DFT results

When spinel MgRh<sub>2</sub>O<sub>4</sub> is calculated with r2SCAN+U, the net spin moment is 0.00 Bohr magnetons per atom. We ran r2SCAN on Co<sub>2</sub>MnS<sub>4</sub> (cobalt manganese sulfide) [No. 227] and found that its V/N is 16.0 Å³ per atom. When MnP<sub>2</sub> (manganese phosphide) [No. 58] is calculated with r2SCAN, the maximum local magnetic moment is 1.68 μB, the saturation magnetization is 0.00 T, the absolute spin polarisation at the Fermi level is 0.0 % and the magnetic energy difference ΔE = E<sub>other</sub> − E<sub>FM</sub> (lowest-energy other order) is -48 meV per magnetic atom. We ran r2SCAN+rVV10 on GdNiZnGa<sub>2</sub>Al [No. 63] and found that its net spin moment is 0.00 Bohr magnetons per atom.